At the r2SCAN+rVV10 with HSE06 band edges level, cubic Si(110) on top of tetragonal Si3Ge(112) [diamond structure (110)] shows a VBO (Si relative to Si3Ge) of -0.281 eV and a CBO (Si relative to Si3Ge) of 0.00989 eV. In experiments on the interface of Si with Si0.75Ge0.25, the conduction band offset is 0 eV (in size, film, strained, on unstrained Si (y = 0), error 60 meV, in situ x-ray photoemission). In experiments on the interface of Si0.75Ge0.25 with Si, the valence band offset is 0.13 eV (Si0.75Ge0.25's edge is the higher).
At the r2SCAN level, Cr3Ge on SiGe(001) shows an interface energy per unit area of 1.38 J/m².
According to r2SCAN+rVV10, rhombohedral KYS2(0001) on top of cubic ThO2(111) has a work of separation of 0.235 J/m², a shortest nearest-neighbour distance across the interface of 2.86 angstrom and an interfacial dipole energy of -0.152 eV.
According to r2SCAN+rVV10, orthorhombic PtGe2(010) on top of orthorhombic BeSiN2(100) (remark: this method failed a lab check: work of separation) has a work of separation of 2.08 J/m².
According to r2SCAN+rVV10, WSSe on MgAl2Se4 has an Eb of 14.3 meV/Å², a separation between the two sheets of 3.56 angstrom and an interface dipole potential step of 0.0639 eV.
According to r2SCAN+rVV10, cubic PbSe(100) on top of tetragonal AlInP2(100) [zincblende (110)] has a work of separation of 0.704 J/m², a shortest nearest-neighbour distance across the interface of 2.41 angstrom and an interfacial dipole energy of -0.718 eV.
According to HSE06 with r2SCAN's spin-orbit shift, the HfS2/MoSTe vdW heterojunction (remark: unreliable, as it has next to no gap) has a computed band gap of MoSTe of 1.49 eV and a computed band gap of HfS2 of 2.01 eV.
According to r2SCAN+rVV10, orthorhombic Pd2B(101) on top of trigonal BaZnO2(0001) (remark: this method failed a lab check: work of separation) has a work of separation of 2.13 J/m².
According to r2SCAN+rVV10, Ru(0001) deposited on β-YF3-structured YF3(010) has a separation between the metal and substrate slabs of 2.48 angstrom.
According to r2SCAN+rVV10, rhombohedral RbHoS2(10-14) on top of cubic BaSnO3(110) has a work of separation of 0.840 J/m², a shortest nearest-neighbour distance across the interface of 2.22 angstrom and an interfacial dipole energy of -0.108 eV.
At the a dielectric-dependent hybrid + SOC level, NaNbO3/K0.5Na0.5TaO3 on NdGaO3(001) shows a VBO (NaNbO3 relative to K0.5Na0.5TaO3) of 0.0789 eV, a computed band gap of NaNbO3 of 3.54 eV and a computed band gap of K0.5Na0.5TaO3 of 4.08 eV.
According to r2SCAN+rVV10 with HSE06 band edges, cubic ZnS(110) on top of orthorhombic Ca3GeO(001) has a VBO (ZnS relative to Ca3GeO) of -2.59 eV and a CBO (ZnS relative to Ca3GeO) of 0.200 eV.